DFT results

A film, in (10$\bar{1}$0) orientation, of MgCu$_{3}$Zn$_{2}$ (approximately 11 Å thick, with Ag on the outermost Cu sites) was studied in GGA-PBEsol, where its average distance from each atom to its closest neighbor equals 2.511 angstrom, its distance between the outermost atomic planes equals 9.922 angstrom and its substituent–host NN distance in the slab equals 2.565 angstrom. Within HSE, the (100) surface of CdSn4Se5 in I4/m (9.3 Å film) is found to have an average distance from each atom to its closest neighbor of 2.733 angstrom, a z$_{max}$ − z$_{min}$ of the slab's atomic positions of 8.592 angstrom and a separation of the closest pair of atoms of 2.687 angstrom. Within r²SCAN, Mg$_{3}$La$_{2}$Pd$_{2}$(100) in #12 (14.4 Å slab) is found to have an average distance from each atom to its closest neighbor of 2.797 angstrom, a z$_{max}$ − z$_{min}$ of the slab's atomic positions of 12.58 angstrom and a separation of the closest pair of atoms of 2.657 angstrom. Ca$_{3}$AgIn$_{2}$(110) in #123 (7.8 Å slab) was studied in r²SCAN, where its average distance from each atom to its closest neighbor equals 3.196 angstrom, its z$_{max}$ − z$_{min}$ of the slab's atomic positions equals 5.747 angstrom and its separation of the closest pair of atoms equals 3.016 angstrom.